Ag2GeSeTe2 (Cmc21) | PET-OMAD-S (machine-learned potential) | volume 28.4 Å³ per atom